When monoclinic ytterbium niobate is calculated with r²SCAN, the formation energy is -3.27 eV/atom.

We ran r²SCAN on orthorhombic NiSiY [#62] and found that its formation energy is -0.83 eV/atom.

We ran r²SCAN on orthorhombic O13P4Y2 [#20] and found that its formation energy is -2.91 eV/atom.

When monoclinic Ag3S2SbSe2 [#5] is calculated with r²SCAN+rVV10, the formation energy is -0.14 eV/atom.

When BaZr4(PO4)6 [R-3] is calculated with r²SCAN, the formation energy is -3.04 eV/atom.

We ran r²SCAN on tetragonal BrCo2Na5S4 [#107] and found that its formation energy is -1.12 eV/atom.

We ran r²SCAN on Cu6ZnO8 [Fm-3m] and found that its formation energy is -0.80 eV/atom.

When Ruddlesden-Popper Cd2Cl7Rb3 is calculated with r²SCAN+rVV10, the formation energy is -1.90 eV/atom.

When AgCu2PSe4 [I-42m] is calculated with r²SCAN, the formation energy is -0.19 eV/atom.

Measurements on CaWO4 (I41/a) find a formation enthalpy of -1645.2 kJ/mol (single crystal, 298 K). We ran r²SCAN on monoclinic CaWO4 (calcium tungstate) [#13] and found that its formation energy is -2.84 eV/atom.

When spinel zinc indate [#227] is calculated with r²SCAN, the formation energy is -1.76 eV/atom.

We ran r²SCAN+U on tetragonal CoGaO6Te [#102] and found that its formation energy is -1.47 eV/atom.

Experimentally, Mn (β, P4332) has a formation enthalpy of 2 kJ/mol (298 K). When Mn [I-43m] is calculated with r²SCAN, the formation energy is 0.12 eV/atom.

We ran r²SCAN on tetragonal AgLaOTe [#129] and found that its formation energy is -2.11 eV/atom.

When rhombohedral cesium lead fluoride is calculated with r²SCAN, the formation energy is -2.71 eV/atom.

We ran r²SCAN on tetragonal AlAsCa2FeO3 [#129] and found that its formation energy is -2.46 eV/atom.